Calculations on a Zn atom (bonded to 4 O at 1.91 to 2.04 Å) in amorphous InGaZnO4 (cooled at 3 K/ps) (defect-free, quenched sample 2) with HSE06 on r²SCAN geometries (remark: such values missed their lab check; a learned potential made the glass) yield a nuclear quadrupole coupling constant C_Q of ⁶⁷Zn of 19.0 MHz.